[HSE] rhombohedral YAu4Zn3 (No. 166), (10-10)-oriented surface, d_slab = 3.8 Å: workfunction = 4.21 eV
[r²SCAN] orthorhombic Cs2Pt3Te4 (No. 69), (110)-oriented surface, d_slab = 12.1 Å: workfunction = 3.95 eV
[GGA-PBEsol] monoclinic CaNi2In2 (No. 12), (010)-oriented surface, d_slab = 8.0 Å: workfunction = 3.84 eV
[r²SCAN] tetragonal TiFePt2 (No. 139), (100)-oriented surface, d_slab = 3.8 Å (remark: doubtful): workfunction = 4.70 eV
[HSE] rhombohedral Mg2Sc2Ag3 (No. 166), (0001)-oriented surface, d_slab = 21.3 Å: workfunction = 3.70 eV
[MS0] tetragonal TaAu4 (No. 139), (110)-oriented surface, d_slab = 8.2 Å: workfunction = 4.85 eV
[r²SCAN] trigonal Fe7Co2 (No. 164), (0001)-oriented surface, d_slab = 21.8 Å: workfunction = 3.69 eV
[DFT-LDA] LuZnSn2, (100) film, ca. 8 Å thick, outermost lutetium exchanged for yttrium: workfunction = 4.03 eV
[r²SCAN] Hf2Co2In, (100) film, ≈7-Å-thick layer with the outermost Co substituted by Ir, indices in the ordered crystal's lattice basis: workfunction = 3.93 eV
[GGA-PBEsol] hexagonal NbMnAs (No. 189), (10-10)-oriented surface, d_slab = 11.1 Å (remark: not the ground state; doubtful): workfunction = 3.99 eV
[DFT-LDA] VSe2, neutral V-on-Se antisite in a sheet, 36-atom cell (remark: doubtful): workfunction = 5.45 eV
[BEEF-vdW] SrPdCuGe2 (I-4m2), (100) surface, 4.3 Å film: workfunction = 3.75 eV
[SOGGA] monoclinic NiPS (No. 14), (010)-oriented surface, d_slab = 10.9 Å: workfunction = 5.26 eV
[MS-PBEl] MoReSe4 (Pmmn), sheet, 1 layer: workfunction = 4.25 eV
[GGA-PBEsol] orthorhombic TiIr2 (No. 65), (010)-oriented surface, d_slab = 11.8 Å: workfunction = 5.05 eV
[HSE] SiP2, Se-on-P substitution (site 2 of 4) in a sheet, site fraction 1/32 (remark: doubtful): workfunction = 4.31 eV
[HSE] trigonal Ag3ZnAl6 (No. 164), (10-10)-oriented surface, d_slab = 10.2 Å: workfunction = 4.20 eV
[HSE] Sc2NiAl, (110) film, ca. 9 Å thick, outermost aluminum exchanged for magnesium (remark: doubtful: this k-mesh is coarse for a metal): workfunction = 4.01 eV
[GGA-PBEsol] tetragonal TiMoC (No. 109), (110)-oriented surface, d_slab = 6.0 Å: workfunction = 3.55 eV
[HISS] Y3PdCu2 (P4/mmm), (110) surface, 9.7 Å film: workfunction = 3.19 eV
[MS-B86bl] trigonal TaAlSi (No. 153), (0001)-oriented surface, d_slab = 6.7 Å: workfunction = 3.86 eV
[r2SCAN+D3(BJ)] trigonal Ba2Ca7 (No. 162), (10-11)-oriented surface, d_slab = 10.1 Å: workfunction = 2.44 eV
[r2SCAN+D4] cubic Ag3ZnIn8 (No. 221), (111)-oriented surface, d_slab = 7.5 Å: workfunction = 4.05 eV
[r²SCAN] SrCaAg (C2/m), (001) surface, 14.5 Å film: workfunction = 2.70 eV
[r2SCAN+SOC] monoclinic Pt5P2 (No. 15), (001)-oriented surface, d_slab = 11.0 Å: workfunction = 4.86 eV
[HISS] BaPt4In6 (I-42m), (100) surface, 10.6 Å film: workfunction = 4.25 eV
[HSE] BaCaZn (C2/m), (110) surface, 8.5 Å film: workfunction = 2.28 eV
[r2SCAN+SOC] RuRh2Pt (I4/mmm), (100) surface, 5.7 Å film: workfunction = 5.04 eV
[r²SCAN] monoclinic In2B2As3Sb (No. 8), (010)-oriented surface, d_slab = 5.6 Å: workfunction = 4.92 eV
[r2SCAN+D3(BJ)-ATM+SOC] rhombohedral V6Au (No. 148), (10-10)-oriented surface, d_slab = 12.9 Å: workfunction = 4.30 eV
[HSE] Nb2Co, (101) film, ca. 10 Å thick, outermost cobalt exchanged for iron: workfunction = 4.18 eV
[DFT-LDA] orthorhombic La3Mn2N5 (No. 71), (100)-oriented surface, d_slab = 3.6 Å (remark: not the ground state): workfunction = 1.96 eV